First-principles data

B-vacancy-assisted migration of B-site Zn in zinc-blende BAs (-4 charge state) was studied in r2SCAN (remark: The guest and the vacancy have formal charges of one sign, so they may repel, and be kept together only by the definition; In r2SCAN a form with the empty site further from the guest, or the host further rearranged, lies up to 0.2 eV below the lowest compact form; The r2SCAN search in 216 sites also met a path whose top is at only about 3.1 eV; this method missed its lab check), where its energy barrier for migration in three dimensions equals 3.75 eV.